Simulation summary

We ran LDA on Lu-doped layered hexagonal AlN (8.33% of cation sites, layers held flat) (stress-free, one quasi-random Al44Lu4N48 cell) (remark: not checked against measurements) and found that its a-axis lattice parameter is 3.326 Å and its lattice parameter c is 4.171 Å.
We ran r²SCAN on wurtzite AlN containing 16.7 at.% gadolinium relative to total cations ((0001) film at +1% biaxial strain, one quasi-random Al40Gd8N48 cell) (remark: not checked against measurements) and found that its a-axis lattice parameter is 3.265 Å and its lattice parameter c is 5.076 Å.